Q: What does r²SCAN+rVV10 give for Rb4ScSbCl12 [P4/mmm]?
A: The Sc NQCC (absolute value) is 2.20 MHz, the highest pure quadrupole resonance frequency of scandium is 0.472 MHz, the antimony electric field gradient (V_zz) is -1.09 ×10²¹ V/m², the EFG asymmetry parameter η at the Sb site is 0.00, the Sb NQCC (absolute value) is 14.3 MHz and the highest pure quadrupole resonance frequency of antimony is 4.29 MHz.